DFT results

According to harmonic transition-state theory on optB88-vdW//rev-vdW-DF2, CCHCHCHC* → CHCHCHC* + C* on N-precovered Ir(111) (3.9 N/nm²) (1.03 nm² cell) (remark: the same calculation in rev-vdW-DF2 missed its lab check on clean surfaces' barriers; the barrier may be too high, as the path starts above the reactants' lowest state; the saddle has no imaginary mode on a rigid slab; the layer rearranges into a higher form than its reference, and a lower one may exist) has a log10 kf(200 °C) in s⁻¹ of -6.6, a log10 kf(300 °C) in s⁻¹ of -3.3, a log10 kf(400 °C) in s⁻¹ of -0.9 and a lg(k_rev/s⁻¹) at 300 °C, site-normalised, unit coverages of 9.0.
At the r²SCAN level, aluminum replacing carbon at the Shockley partial of 30° character in C (carbon) in #227 (Burgers vector 1/6⟨112⟩, line along ⟨110⟩, glide plane (111), core structure: glide set, with its core atoms paired along the line, one defect per 10.1 Å of line) shows a distance between aluminum and its closest atom in the bulk, charge -1 of 1.77 Å and a Löwdin atomic charge on Al in the bulk (q = -1) of 1.05 e.
At the r2SCAN+rVV10 level, one HF molecule in a-SiO2 (normal density, bond-switching model) (at one cell's lowest site, centred 2.64 Å from the nearest atom of the undisturbed glass, closest contact H to O 1.75 Å, at rest) (remark: the glass is a bond-switching model) shows a net molecular charge (Bader) of -0.04 e, a bond distance within the molecule of 0.948 Å, a maximum displacement magnitude among the glass matrix atoms of 0.12 Å and a strain energy of the glass network of 0.06 eV.
At the rev-vdW-DF2 level, (CH3)2NNH2 adsorbed on Mo(110) precovered with 4.5 N(CH3)2 per nm² (1.12 nm² cell) (remark: the layer rearranges into a higher form than its reference, and a lower one may exist) shows a Bader net charge Q_ads of -0.01 e, a change in surface work function after adsorption of -0.38 eV and a harmonic ν_max of the adsorbate of 3298 cm⁻¹.
At the harmonic transition-state theory on RPBE//rev-vdW-DF2 level, the reaction HCl* → Cl* + H* on Si-terminated IrSi(011) (axes b < a < c) precovered with 5.1 OH per nm² (1.57 nm² cell) shows a log10 kf(200 °C) in s⁻¹ of 9.5, a log10 kf(300 °C) in s⁻¹ of 10.0, a log10 kf(400 °C) in s⁻¹ of 10.4 and a lg(k_rev/s⁻¹) at 300 °C, site-normalised, unit coverages of 7.8.
At the ωB97M-V/SMD//B3LYP-D4 with no outer waters level, Au(CH2N5)2⁻ (aq) (linear, singlet, ligand bound by 2 ring N; ligand, in any protonation state: 5-aminotetrazolate) shows a partial charge on Au from IAO population analysis of 0.47 e, a mean intrinsic atomic orbital charge per 5-aminotetrazolate ligand of -0.73 e and an IAO charge on the most positive H of 0.339 e.
According to r2SCAN-D4/SMD//B3LYP-D4, Si–H bond cleavage in SiH(SiH3)2-H (Si cluster model) by H2O in aqueous solution (6 further explicit waters, in pure water, associative path) (remark: this method missed its lab check; in ωB97M-V/SMD it lies below a neighboring minimum, so is no barrier from that side) has a free energy of TS1 with respect to the isolated reactants at 25 °C (Si–O formation with 2 H transfers) of 89.9 kJ mol⁻¹.
According to HSE, a substitutional cobalt impurity at the hafnium site in ordered Hf0.5Zr0.5O2 in #7 (polar orthorhombic phase, Hf and Zr in alternate (001) planes, charge -3, spin 1, about C1 symmetry, nucleus: O with 1 Hf at 2.08 Å, 2 Zr at 2.11 to 2.17 Å and 1 Co at 2.35 Å, 2.35 Å from the atom with the most spin) has an isotropic ¹⁷O hyperfine constant A_iso of -11.5 MHz, a ¹⁷O anisotropic HFCC A_aniso (A∥ = A_iso + 2A_aniso) of -2.13 MHz, an e²qQ/h for ¹⁷O of 1.35 MHz, an asymmetry of the EFG tensor of 0.68, a site spin magnetisation (Voronoi-cell integration) of 0.015 electrons and a s-projected spin magnetization within the atom's PAW sphere of 0.003 electrons.
According to r²SCAN, Ni at the Σ13 symmetric tilt grain boundary of hcp Ru with boundary plane (31-40) and tilt axis [0001] (one solute atom per 0.83 nm²) (remark: only its sign was checked against measurements; the host has moments that may be an artifact) has a Rice-Wang embrittlement energy per solute atom, signed negative for embrittlers and positive for cohesion enhancers, solute at its lowest-energy site on either fracture surface of -0.30 eV and a change in work of separation per unit area (solute at its most stable site on either fracture surface) of -0.06 J/m2.
At the HSE06-D3(BJ)//r2SCAN+rVV10 level, the reaction O-H* + AlMe3 → O-AlMe2* + CH4 (first ligand exchange) on OH-saturated 4H-SiC(0001) surface, one OH per top Si (0.98 nm² cell) (remark: not checked against measurements; on the hexagonally stacked one of this polytype's two terraces) shows an energy of adsorption of the unreacted species (exothermic taken as negative) of -0.82 eV, an E(separated products) − E(separated reactants) of -2.37 eV, an energy of the adsorbed products relative to the separated reactants, prior to desorption of -2.54 eV and a gaseous product desorption energy of 0.17 eV.
According to r²SCAN, nitrogen in an interstitial position in CaF2 (calcium fluoride) in #225 (in the lowest form on its migration path) (remark: the supercell may bias an open shell's anisotropy; not checked against measurements) has a minimum principal component of the elastic dipole tensor, charge state +1, Fermi level at the valence band maximum (positive for expansion) of 3.8 eV, an intermediate principal component of the defect elastic dipole in charge state +1, Fermi energy at the valence-band maximum, positive for a defect that expands the host of 8.3 eV and a P1 in the +1 charge state for EF = Ev (elastic dipole principal values ordered P1 ≥ P2 ≥ P3, positive for dilatation of the crystal) of 8.3 eV.
According to r2SCAN ΔSCF on r2SCAN+rVV10 geometries, a Ti atom (in Cl3Ti; bonded to 3 Cl, and to P of the surface) of the adsorbed product of the step TiCl4 → TiCl3* + Cl* on pristine InP(110) (coverage 0.68 per nm²) (remark: not checked against measurements; the product may have lower forms; less sure, as electrons probably drifted into a level that the hole pulls down; less sure for a transition metal in a compound) has a XPS chemical shift of Ti 2p3/2 vs. Ti bonded to 4 Cl in TiCl4(g) of -3.57 eV and a screening contribution to the Ti 2p3/2 binding energy shift with respect to Ti bound to 4 Cl atoms in gaseous TiCl4 of -3.09 eV.